Calculated properties

ordered Sn0.125Si0.875C (P3m1) by HSE06@PBE → calculated smallest direct gap 3.572 eV
Ge6Se5Te (Cm) by HSE06@PBE (remark: doubtful: the step to a band edge, which was taken from another method's bands, may not hold here) → calculated smallest direct gap 0.407 eV